{"formula": "Pb7SSe4Te2", "sg": "R-3m, rhombohedral", "xc": "MACE-MPA-0 (machine-learned potential)", "formation energy [eV per atom]": -0.5}
{"formula": "Mn4Be3S6Se", "sg": "R3m, rhombohedral", "xc": "PET-OMat-S (machine-learned potential)", "Hill-averaged shear modulus GH [GPa]": 24.12, "Hill-averaged Young's modulus [GPa]": 62.95, "elastic modulus C11 [GPa]": 84.74, "elastic modulus C12 [GPa]": 27.56, "elastic modulus C13 [GPa]": 35.85, "elastic modulus C33 [GPa]": 128.0}
{"formula": "NdIrSb", "sg": "I4_1md, tetragonal", "xc": "MS-B86bl", "atomic volume [A^3/atom]": 24}
{"formula": "HfZrC2", "sg": "P4/mmm, tetragonal", "xc": "DFT-PBEsol", "density of states within about 0.2 eV of the Fermi energy [states/eV per atom]": 0.141}
{"formula": "YAlSi2", "sg": "P-3m1, trigonal", "xc": "DFT (r2SCAN)", "density of states within about 0.2 eV of the Fermi energy [states/eV per atom]": 0.263}
{"formula": "YRu3Si2", "sg": "P6/mmm, hexagonal", "case": "(10-10)-plane biaxial strain: +2%, cell clamped out of plane", "xc": "DFT (r2SCAN)", "average distance from each atom to its closest neighbor [Å]": 2.568, "shortest Si–neighbor distance in the first coordination shell [Å]": 2.438, "distance from silicon to the furthest atom in its first coordination sphere [Å]": 2.449}
{"formula": "UAsTe", "sg": "P4/nmm, tetragonal", "case": "under biaxial strain of +1.5% in the (001) plane", "xc": "MACE-MPA-0 (machine-learned potential)", "remark": "without LO-TO splitting", "top zone-centre optical mode [cm-1]": 158}
{"formula": "Rb2AgLaCl6", "sg": "Fm-3m, cubic", "case": "using the Cs2AgLaCl6 cell parameters", "xc": "HSE06@PBE", "calculated energy gap [eV]": 4.9}
{"formula": "LiLa2RuO6", "sg": "C2/m, monoclinic", "case": "under biaxial strain of -2.4% in the (001) plane", "xc": "PBEsol+DMFT", "largest persistent d-electron local moment in the paramagnet [Bohr magnetons]": 2.273, "instantaneous d-shell moment (maximum over sites) [Bohr magnetons]": 2.602}
{"formula": "SiCl4", "sg": "I-43m, cubic", "case": "at 1 GPa", "xc": "HSE06+D3", "calculated min. direct gap [eV]": 7.497, "mh* (harmonic average over directions) [m₀]": 1.818, "median energy of optical transitions [eV]": 12.02}
{"formula": "BaLa2PdO5", "sg": "P4/mbm, tetragonal", "xc": "hybrid DFT (HSE06)", "strong-absorption onset (α = 10 μm⁻¹) [eV]": 4.564, "reflectivity R(λ = 589 nm) [%]": 13.51, "index of refraction n for 589 nm light": 2.163, "extinction coefficient k at 589 nm": 0.000, "index of refraction n for 193 nm light": 2.364, "extinction coefficient k at 193 nm": 1.106}
{"formula": "Sc3ZrNi2", "sg": "P4/mmm, tetragonal", "xc": "MACE-MPA-0 (machine-learned potential)", "elastic modulus C44 [GPa]": 43.47, "ν_VRH": 0.295, "longitudinal wave speed cL in a polycrystal [km s⁻¹]": 5.045, "isotropic aggregate VS [km s⁻¹]": 2.722, "Debye temperature (elastic) [K]": 343.8}
{"formula": "4H-SiC", "case": "+3.6% [1-100]/[0001] shear strain", "lab value": "unstrained SiC (3C, F-43m): smallest direct gap 6.0 eV (298 K); unstrained SiC (4H, P63mc): hole mass 1 m_e (density-of-states)", "xc": "hybrid DFT (HSE06)", "calculated min. direct gap [eV]": 4.338, "mh* (harmonic average over directions) [m₀]": 0.584, "E(ε) − E(0) [meV/atom]": 7.140, "σ_shear [GPa]": 6.183}
{"formula": "HgMoO4", "sg": "I4_1/a, tetragonal", "xc": "SCAN+rVV10", "calculated min. direct gap [eV]": 1.973}
{"formula": "inverse Heusler Mn2CoSi", "xc": "DFT (r2SCAN)", "net magnetic moment μ [μ_B/atom]": 1.9}
{"formula": "WRu", "sg": "Pm-3m, cubic", "xc": "HISS", "net magnetic moment μ [μ_B/atom]": 0.8}
{"formula": "Cs3RhF6", "sg": "R-3, rhombohedral", "xc": "hybrid DFT (HSE06)", "calculated energy gap [eV]": 4.7}
{"formula": "C12H12Cl4N2Pt", "sg": "P-1, triclinic", "xc": "rVV10", "formation energy [eV per atom]": -0.3}
{"formula": "Ba3Ga2Ge2", "sg": "Immm, orthorhombic", "xc": "hybrid DFT (HSE06)", "remark": "without LO-TO splitting", "top zone-centre optical mode [cm-1]": 244}
{"formula": "CoPt6Ni5", "sg": "Cmmm, orthorhombic", "xc": "EAM (force field)", "bulk modulus K [GPa]": 217}
{"formula": "BaSrMg5Cd5", "sg": "Pmmm, orthorhombic", "xc": "AM05", "density of states within about 0.4 eV of the Fermi energy [states/eV per atom]": 0.506}
{"formula": "Fe5Zn", "sg": "Cmmm, orthorhombic", "xc": "DFT (r2SCAN)", "atomic volume [A^3/atom]": 12}
{"formula": "SrIr2B2", "sg": "Fddd, orthorhombic", "case": "under biaxial strain of +1.5% in the (001) plane", "xc": "OFR2", "density of states within about 0.2 eV of the Fermi energy [states/eV per atom]": 0.189}
{"formula": "KAgMnCl6", "sg": "P312", "xc": "DFT-PBEsol", "atomic volume [A^3/atom]": 27}